Computed values

Within PBE, InGa₂Bi₃ [P3m1] (+0.75% equibiaxial strain in (10-10)) is found to have a near-Fermi-level density of states (DOS, window half-width ≈ 0.2 eV) of 0.140 states/eV per atom, a strain-induced change in total energy of 0.493 meV/atom and an avg. in-plane stress (+ = tension) of 0.426 GPa.

Zr₂NbN₃ [Immm] (+2.4% equibiaxial strain in (001)) was studied in rev-vdW-DF2, where its near-Fermi-level density of states (DOS, window half-width ≈ 0.2 eV) equals 0.380 states/eV per atom.

Within r2SCAN, RuNiAl2 [P4/mmm] (-3% biaxial strain in the (001) plane) is found to have a near-Fermi-level density of states (DOS, window half-width ≈ 0.2 eV) of 0.329 states/eV per atom and a mean Fermi velocity ⟨vF⟩ of 5.693 10⁵ m/s.

AgAuCu₂Sn₄ [P3m1] was studied in LDA, where its near-Fermi-level density of states (DOS, window half-width ≈ 0.2 eV) equals 0.374 states/eV per atom.

Ni₃Cu₃Sn₂ [Amm2] was studied in r2SCAN, where its near-Fermi-level density of states (DOS, window half-width ≈ 0.2 eV) equals 0.501 states/eV per atom.

Within PBE, PbTiN₂ [R-3m] is found to have a near-Fermi-level density of states (DOS, window half-width ≈ 0.2 eV) of 0.155 states/eV per atom and a mean Fermi velocity ⟨vF⟩ of 2.996 10⁵ m/s.

SbIn [C2/m] was studied in r2SCAN, where its near-Fermi-level density of states (DOS, window half-width ≈ 0.2 eV) equals 0.501 states/eV per atom and its mean Fermi velocity ⟨vF⟩ equals 11.98 10⁵ m/s.

Within PBE, ZrSnS₄ [P-4m2] (lattice fixed to that of ZrSnSe₄) (remark: doubtful) is found to have a near-Fermi-level density of states (DOS, window half-width ≈ 0.2 eV) of 0.168 states/eV per atom.

Within RPBE, CaHfAg2Sn4 [P4/mmm] (-1.5% uniaxial strain along [110], other dimensions held) is found to have a near-Fermi-level density of states (DOS, window half-width ≈ 0.2 eV) of 0.409 states/eV per atom.

Within PW91, CuIn4 [C2/m] (at 1.5 GPa) is found to have a near-Fermi-level density of states (DOS, window half-width ≈ 0.2 eV) of 0.432 states/eV per atom.

NbTaCSi [R3m] was studied in PBE, where its near-Fermi-level density of states (DOS, window half-width ≈ 0.2 eV) equals 0.674 states/eV per atom and its mean Fermi velocity ⟨vF⟩ equals 4.958 10⁵ m/s.

As measured, TiNi2Al (phase not stated) has a Young's modulus of 262.3 GPa (reaction phase in brazed joint, nanoindentation). TiNi2Al [Fm-3m] was studied in PBEsol, where its near-Fermi-level density of states (DOS, window half-width ≈ 0.2 eV) equals 0.854 states/eV per atom, its mean Fermi velocity ⟨vF⟩ equals 3.072 10⁵ m/s, its Hill shear modulus equals 71.61 GPa, its Hill-averaged Young's modulus equals 189.6 GPa, its c11 equals 233.4 GPa and its c12 equals 152.6 GPa.

CdS [P-6m2] was studied in WC (remark: doubtful), where its near-Fermi-level density of states (DOS, window half-width ≈ 0.2 eV) equals 0.172 states/eV per atom.

CaZn₂Sb₂ [P-3m1] (+3% (0001) biaxial strain, out-of-plane dimension fixed) was studied in PBE, where its near-Fermi-level density of states (DOS, window half-width ≈ 0.2 eV) equals 0.055 states/eV per atom, its strain-induced change in total energy equals 16.76 meV/atom and its avg. in-plane stress (+ = tension) equals 2.951 GPa.

FeNi2O3 [P-3m1] was studied in vdW-DF-C09 (remark: not the ground state), where its near-Fermi-level density of states (DOS, window half-width ≈ 0.2 eV) equals 1.033 states/eV per atom, its spin polarisation near the Fermi level equals -36.82 % and its maximum spin magnetic moment on a single atom equals 3.518 μ_B.

Within PBE, MnP-type palladium monosilicide [Pnma] (+4.5% equibiaxial strain in (010)) is found to have a near-Fermi-level density of states (DOS, window half-width ≈ 0.2 eV) of 0.301 states/eV per atom.

NbWSe₃Te [P3m1] (-2% equibiaxial strain in (0001)) was studied in rev-vdW-DF2, where its near-Fermi-level density of states (DOS, window half-width ≈ 0.2 eV) equals 0.514 states/eV per atom, its strain-induced change in total energy equals 10.89 meV/atom and its avg. in-plane stress (+ = tension) equals -3.906 GPa.

Within PW91, CoNiSi4 [R-3m] (+3% biaxial strain in the (0001) plane, other dimensions held) is found to have a near-Fermi-level density of states (DOS, window half-width ≈ 0.2 eV) of 0.216 states/eV per atom.

ZrCdH₃ [Cmcm] was studied in PBEsol, where its near-Fermi-level density of states (DOS, window half-width ≈ 0.2 eV) equals 0.250 states/eV per atom.

Hf2ZrNb2N5 [Immm] was studied in PBE, where its near-Fermi-level density of states (DOS, window half-width ≈ 0.2 eV) equals 0.461 states/eV per atom.

Ti₃MoSi₃Ge [Pmm2] (+1.6% equibiaxial strain in (100)) was studied in r2SCAN, where its near-Fermi-level density of states (DOS, window half-width ≈ 0.2 eV) equals 0.525 states/eV per atom, its strain-induced change in total energy equals 4.890 meV/atom and its avg. in-plane stress (+ = tension) equals 3.197 GPa.

MgAgZnGe [F-43m] was studied in optB88-vdW, where its near-Fermi-level density of states (DOS, window half-width ≈ 0.2 eV) equals 0.454 states/eV per atom and its mean Fermi velocity ⟨vF⟩ equals 9.869 10⁵ m/s.

HfOs [Pm-3m] (-1% equibiaxial strain in (111)) was studied in rev-vdW-DF2, where its near-Fermi-level density of states (DOS, window half-width ≈ 0.2 eV) equals 0.142 states/eV per atom, its strain-induced change in total energy equals 4.377 meV/atom and its avg. in-plane stress (+ = tension) equals -4.224 GPa.

Experimentally, Rh (Fm-3m) has a shear modulus of 147 GPa (fcc), a Young's modulus of 372 GPa (fcc), a C11 of 413 GPa (fcc, 300 K) and a C12 of 194 GPa (single crystal). Within PBE, rhodium [Fm-3m] is found to have a near-Fermi-level density of states (DOS, window half-width ≈ 0.2 eV) of 1.389 states/eV per atom, a mean Fermi velocity ⟨vF⟩ of 5.827 10⁵ m/s, a Hill shear modulus of 155.5 GPa, a Hill-averaged Young's modulus of 388.7 GPa, a c11 of 415.9 GPa and a c12 of 180.8 GPa.